First-principles data

At the r2SCAN+D4 level, SbOF (P212121) shows a density ρ of 5.20 g/cm^3.

According to r2SCAN meta-GGA, BaReOs3Si4 (Pm) has a density ρ of 10.60 g/cm^3, a decomposition energy ΔE_d (compound minus competing phases) of 74 meV per atom, a crystal binding energy relative to isolated atoms of 6.24 eV/atom and an electronic density of states at the Fermi level N(E_F) of 0.39 per eV per atom.

At the r2SCAN+U+rVV10 level, Ni6CrO8 (P-4m2) shows a density ρ of 6.13 g/cm^3, a decomposition energy ΔE_d (compound minus competing phases) of 121 meV per atom and an electronic density of states at the Fermi level N(E_F) of 0.30 per eV per atom.

At the r2SCAN+rVV10 level, In4Al4SnSiTe8 (P-4) shows a density ρ of 4.92 g/cm^3, a decomposition energy ΔE_d (compound minus competing phases) of 20 meV per atom and a crystal binding energy relative to isolated atoms of 3.37 eV/atom.

At the r2SCAN meta-GGA level, ZnGaON (P3m1) shows a density ρ of 5.91 g/cm^3, a decomposition energy ΔE_d (compound minus competing phases) of -9 meV per atom and a crystal binding energy relative to isolated atoms of 4.11 eV/atom.

According to r2SCAN+rVV10, ordered W0.75Mo0.25Te2 (P6_3/mmc) has a density ρ of 8.98 g/cm^3, a decomposition energy ΔE_d (compound minus competing phases) of 22 meV per atom and a crystal binding energy relative to isolated atoms of 4.41 eV/atom.

At the r2SCAN meta-GGA level, DyCu2Ga3 (P6/mmm) shows a density ρ of 8.60 g/cm^3, a decomposition energy ΔE_d (compound minus competing phases) of 46 meV per atom and an electronic density of states at the Fermi level N(E_F) of 0.25 per eV per atom.

Measurements on NiBe (Pm-3m) find a density of 6.25 g/cm³ (B2). At the r2SCAN meta-GGA level, NiBe (Pm-3m) shows a density ρ of 6.49 g/cm^3, a crystal binding energy relative to isolated atoms of 4.68 eV/atom and an electronic density of states at the Fermi level N(E_F) of 0.529 per eV per atom.